## monoclinic hafnium(IV) oxide, complex of the O vacancy and a substitutional Sc impurity at the Hf site (V$_{O}$–Sc$_{Hf}$), charge +2, spin 1/2, on the O site with 3 Hf at a mean 2.08 Å, about C1 symmetry, nucleus: Hf with 7 O at 2.04 to 2.26 Å, 4.61 Å from the atom with the most spin
DD-PBE0 on HSE06 geometries results
remark: the isotropic part lacks core polarization
isotropic ¹⁷⁷Hf hyperfine coupling a: 3.14 MHz
axial ¹⁷⁷Hf hyperfine coupling b (A∥ = a + 2b): 1.25 MHz

## Zr(NEtMe)4 adsorbed on α-cristobalite SiO2(101) with 4.9 F per nm², associative (non-dissociative) adsorption at 0.61 nm⁻²
ωB97M-V//r2SCAN+rVV10 results
remark: not checked against measurements
adsorption energy (negative if bound): -0.78 eV